Computed values

## ZnS (P3m1), +0.8% biaxial strain in the (0001) plane
r²SCAN results
computed energy band gap: 2.7 eV
lab value: unstrained ZnS (sphalerite, F-43m): band gap 3.54 eV (298 K)

## orthorhombic LaInSi (Pmmm)
HSE06 results
average DOS within approximately ±0.2 eV of the Fermi level: 0.235 states/eV per atom

## monoclinic Sn2Pb3S2Te3 (Cm)
rVV10 results
remark: doubtful: it includes the strain energy of another functional's geometry
E_form: -0.4 eV per atom

## rhombohedral Cd4ZnSTe4 (R3m)
PET-MAD-S 1.6+D3(BJ) (machine-learned potential) results
remark: without LO-TO splitting
highest-frequency Γ mode without LO–TO splitting: 274 cm⁻¹

## tetragonal HZO (P-4m2), 1/1 superlattice
PBEsol results
max. Γ phonon freq. (computed cell): 649.1 cm⁻¹

## monoclinic K3In2GaO6 (C2/m)
r²SCAN results
remark: doubtful
hole eff. mass (directional harmonic avg.): 1.767 m0

## orthorhombic MnAu2 (Immm)
OFR2 results
magnetic moment per atom: 1.3 Bohr magnetons per atom
lab value: MnAu2 (tetragonal, I4/mmm): saturation moment per atom 1.13 μB (in a saturating field, field-induced ferromagnetic state, fields up to 300 kOe, pulsed-field magnetization)

## monoclinic NaInAs2O7 (C2)
PBEsol results
remark: doubtful
hole eff. mass (directional harmonic avg.): 3.171 m0